Calculated properties

With scalar-relativistic MP2, we obtain for an isolated pair of neutral Sr and Tl atoms (lowest electronic state found, relative to the separate atoms) (remark: not checked against measurements) an energy relative to the separated atoms at R = 1 Å of 275.4 eV.
Calculations on an isolated system of one neutral fluorine atom and one neutral osmium atom (lowest electronic state found, relative to the separated-atom limit) with scalar-relativistic LDA (remark: not checked against measurements) yield an energy relative to the separated atoms at R = 0.2 Å of 10625.2 eV, an energy relative to the separated atoms at R = 0.25 Å of 6536.4 eV, an energy relative to the separated atoms at R = 0.3 Å of 4209.5 eV, an energy relative to the separated atoms at R = 0.35 Å of 2796.8 eV, an energy relative to the separated atoms at R = 0.4 Å of 1930.1 eV and an energy relative to the separated atoms at R = 0.45 Å of 1373.5 eV.
With scalar-relativistic PBE0, we obtain for an isolated system of one neutral xenon atom and one neutral gold atom (lowest electronic state found, relative to the separated-atom limit) (remark: not checked against measurements) an energy relative to the separated atoms at R = 1.5 Å of 41.00 eV, an energy relative to the separated atoms at R = 1.6 Å of 26.99 eV, an energy relative to the separated atoms at R = 1.8 Å of 11.53 eV, an energy relative to the separated atoms at R = 2 Å of 4.743 eV, an energy relative to the separated atoms at R = 2.2 Å of 1.845 eV and an energy relative to the separated atoms at R = 2.4 Å of 0.661 eV.
With scalar-relativistic MP2, we obtain for an isolated pair of neutral Na and Sn atoms (lowest electronic state found, relative to the separate atoms) (remark: not checked against measurements) an energy relative to the separated atoms at R = 0.6 Å of 608.5 eV, an energy relative to the separated atoms at R = 0.7 Å of 373.0 eV, an energy relative to the separated atoms at R = 0.8 Å of 240.8 eV, an energy relative to the separated atoms at R = 0.9 Å of 154.7 eV, an energy relative to the separated atoms at R = 1 Å of 97.58 eV and an energy relative to the separated atoms at R = 1.1 Å of 61.98 eV.
With scalar-relativistic MP2, we obtain for an isolated system of one neutral oxygen atom and one neutral platinum atom (lowest electronic state found, relative to the separated-atom limit) (remark: not checked against measurements; lacks spin-orbit coupling, which matters here) an energy relative to the separated atoms at R = 0.8 Å of 158.8 eV, an energy relative to the separated atoms at R = 0.9 Å of 91.28 eV, an energy relative to the separated atoms at R = 1 Å of 51.86 eV, an energy relative to the separated atoms at R = 1.1 Å of 27.94 eV, an energy relative to the separated atoms at R = 1.2 Å of 13.30 eV and an energy relative to the separated atoms at R = 1.3 Å of 4.526 eV.
Calculations on an isolated system of one neutral selenium atom and one neutral xenon atom (lowest electronic state found, relative to the separated-atom limit) with scalar-relativistic ωB97M-V (remark: not checked against measurements) yield an energy relative to the separated atoms at R = 3.5 Å of -0.010 eV.
Calculations on an isolated system of one neutral zirconium atom and one neutral antimony atom (lowest electronic state found, relative to the separated-atom limit) with scalar-relativistic r²SCAN (remark: not checked against measurements) yield an energy relative to the separated atoms at R = 0.35 Å of 8122.0 eV, an energy relative to the separated atoms at R = 0.4 Å of 5575.9 eV, an energy relative to the separated atoms at R = 0.45 Å of 3976.2 eV, an energy relative to the separated atoms at R = 0.5 Å of 2942.2 eV, an energy relative to the separated atoms at R = 0.6 Å of 1704.1 eV and an energy relative to the separated atoms at R = 0.7 Å of 1007.6 eV.
With scalar-relativistic LDA, we obtain for an isolated system of one neutral beryllium atom and one neutral yttrium atom (lowest electronic state found, relative to the separated-atom limit) (remark: not checked against measurements) an energy relative to the separated atoms at R = 0.1 Å of 10726.0 eV, an energy relative to the separated atoms at R = 0.125 Å of 7406.7 eV, an energy relative to the separated atoms at R = 0.15 Å of 5350.8 eV, an energy relative to the separated atoms at R = 0.2 Å of 3097.1 eV, an energy relative to the separated atoms at R = 0.25 Å of 1997.9 eV and an energy relative to the separated atoms at R = 0.3 Å of 1379.0 eV.